Calculated properties

Measurements on EuTe (phase not stated) find a zone-centre LO phonon of 145 cm⁻¹ (1.8 K, resonant Raman scattering). We ran r2SCAN+D3 on rock-salt EuTe in Fm-3m (remark: the same as its TO mode, since it is a metal in this method) and found that its wavenumber of the LO mode at the zone centre is 115 cm⁻¹. When rock-salt InTe is calculated with revPBE+D3 (remark: the same as its TO mode, since it is a metal in this method), the wavenumber of the LO mode at the zone centre is 97.4 cm⁻¹. When spinel ZnFe2O4 in Fd-3m is calculated with r2SCAN (remark: the highest of several; with HSE06's ε∞), the wavenumber of the LO mode at the zone centre is 656 cm⁻¹. We ran HSE06+D3 on inverse spinel Fe2NiO4 in Imma, orthorhombic (remark: D3 may have made this false; the highest of several in any direction) and found that its wavenumber of the LO mode at the zone centre is 728 cm⁻¹.